Y incorporated on the W sublattice (Y<sub>W</sub>) in monoclinic wolframite-type cupric tungstate (1 out of 4) was studied in CAM-B3LYP (remark: not the ground state; doubtful: the cell isn't fully relaxed), where its calculated maximum gap around the Fermi energy equals 4.064 eV, its calculated E<sub>LUMO</sub> − E<sub>HOMO</sub> equals 4.064 eV, its total spin magnetic moment of the cell equals 3 Bohr magnetons and its highest spin moment of any atom equals 1.161 Bohr magnetons. Measurements on undoped CuWO4 (P-1) find a band gap of 2.25 eV.
A neutral vacant I site (Va<sub>I</sub>) (site 1 of 3) in LiNa<sub>4</sub>I<sub>5</sub> (space group Immm) (supercell of 50 atoms) was studied in HSE, where its calculated maximum gap around the Fermi energy equals 3.378 eV, its calculated E<sub>LUMO</sub> − E<sub>HOMO</sub> equals 0.765 eV, its total spin magnetic moment of the cell equals 1 Bohr magnetons and its highest spin moment of any atom equals 0.012 Bohr magnetons.